According to PET-OMat-S (machine-learned potential), NiZnSn2 (P-3m1) has a shear modulus (Hill average) of 31.16 GPa, a Young's modulus (Hill average) of 82.12 GPa, an elastic constant C11 of 114.1 GPa, an elastic constant C12 of 58.85 GPa, an elastic constant C13 of 47.91 GPa and an elastic constant C33 of 138.7 GPa.

According to PBE, KEuAu2Al2 (Cm) has a net magnetic moment of 1.2 μB/atom.

According to PBE, TlAg3Se2 (C2/m) has a hole mass (harmonic mean over directions) of 0.297 m_e.

At the PBEsol level, NaTlGeF6 (F-43m) shows a theoretical smallest direct gap of 5.181 eV.

According to PBEsol, ordered Ga0.2Al0.8As (R3m) (remark: doubtful) has a static dielectric constant of 12.

At the PBEsol level, Nb2CN (P4/mmm) shows a density of states within about 0.4 eV of the Fermi level of 0.411 states/eV per atom and an energy relative to the R-3m order of 26.90 meV/atom.

At the r2SCAN+rVV10 level, MgNiH2 (P4/mmm) (+1% biaxial strain in the (001) plane) shows a density of states within about 0.2 eV of the Fermi level of 0.169 states/eV per atom and a mean Fermi velocity of 8.061 10⁵ m/s.

According to r2SCAN, MnFeV2O6 (R3) has a largest spin moment on one atom of 4.300 μB.